Calculated properties

When hexagonal diamond silicon (-1% (112̄0) biaxial strain) is calculated with PET-OMAD-S (machine-learned potential), the lowest ω_opt(Γ) (< 0 if imaginary) is 79.31 cm⁻¹.

We ran GGA-PBEsol on In3As2Sb (space group Imm2) and found that its lowest ω_opt(Γ) (< 0 if imaginary) is 42.58 cm⁻¹, its κl,avg (300 K) is 11.20 W m-1 K-1 and its isotropic average of the lattice thermal conductivity tensor at 300 K in the absence of isotopic disorder is 11.22 W m-1 K-1.

We ran GGA-PBEsol on Y₃SbBi₂ (space group P3̄m1) and found that its lowest ω_opt(Γ) (< 0 if imaginary) is 71.66 cm⁻¹.

When half-Heusler SnIrNb is calculated with r²SCAN, the lowest ω_opt(Γ) (< 0 if imaginary) is 189.4 cm⁻¹, the κl,avg (300 K) is 20.80 W m-1 K-1 and the isotropic average of the lattice thermal conductivity tensor at 300 K in the absence of isotopic disorder is 21.35 W m-1 K-1.

When InGa2AlAs4 (space group Pmm2) (-1.6% biaxial strain in the (001) plane) is calculated with PET-OMAD-S (machine-learned potential), the lowest ω_opt(Γ) (< 0 if imaginary) is 48.69 cm⁻¹.

When InB3P3Sb (space group P3m1) is calculated with r²SCAN, the lowest ω_opt(Γ) (< 0 if imaginary) is 59.94 cm⁻¹.

We ran GGA-PBEsol on the Sr-Li-Bi compound SrLiBi (space group P6̄m2) and found that its lowest ω_opt(Γ) (< 0 if imaginary) is 74.98 cm⁻¹.

When the W-Cu compound W₄Cu₃ (space group P6/mmm) is calculated with PET-MAD-S 1.6 (machine-learned potential), the lowest ω_opt(Γ) (< 0 if imaginary) is -26.07 cm⁻¹.

When the La-Ag-Ga compound LaAg₂Ga₂ (space group I4/mmm) is calculated with HSE, the lowest ω_opt(Γ) (< 0 if imaginary) is 55.94 cm⁻¹.

When bismuth indium sulfide (BiInS₂) (space group R3m) is calculated with PET-OMat-S (machine-learned potential), the lowest ω_opt(Γ) (< 0 if imaginary) is 43.36 cm⁻¹.

We ran r²SCAN on GaInSSe₂ (space group Cc) (-1.5% (010) biaxial strain, out-of-plane dimension fixed) and found that its lowest ω_opt(Γ) (< 0 if imaginary) is 50.01 cm⁻¹, its orientationally averaged electronic relative permittivity εr,∞ is 6.441 and its directionally averaged long-wavelength refractive index is 2.538.

When the Y-Ni-Au-Zn compound YNiAuZn (space group R3m) is calculated with GGA-PBEsol, the lowest ω_opt(Γ) (< 0 if imaginary) is 90.36 cm⁻¹.

We ran GGA-PBEsol on Pb₃Sn₃S₂Se₄ (space group C2) (-1% (010) biaxial strain) and found that its lowest ω_opt(Γ) (< 0 if imaginary) is 34.24 cm⁻¹.

When barium tin oxide (Ba₂Sn₃O₈) (space group C2/m) (-1.5% (001) biaxial strain) is calculated with rigid-ion Morse (force field), the lowest ω_opt(Γ) (< 0 if imaginary) is 80.78 cm⁻¹.

We ran GGA-PBEsol on calcium nickel arsenide (Ca₂Ni₃As) (space group R3̄m) and found that its lowest ω_opt(Γ) (< 0 if imaginary) is 112.1 cm⁻¹.

We ran r²SCAN on InScAl3Sb5 (space group Imm2) and found that its lowest ω_opt(Γ) (< 0 if imaginary) is 31.97 cm⁻¹.